HgZnSTe (space group P2), As substituting for Te (next to 1 Hg and 3 Zn), 1 in 6 by rVV10 → substitution energy 0.94 eV
TaLaN2O (space group Pmc2_1), calcium at the lanthanum position (8-fold site), substituted fraction x = 1/8 by DFT (PBEsol) → substitution energy 2.49 eV
PdK4P2S8 (space group P-1), tellurium at the sulfur position (site 4 of 4), substituted fraction x = 1/16 by vdW-DF3-opt2 (remark: doubtful: it includes the strain energy of another functional's geometry) → substitution energy 1.10 eV
RuAl2 (space group I4/mmm), Si substituting for Ru, 1 in 9 by r²SCAN+rVV10 → substitution energy 3.99 eV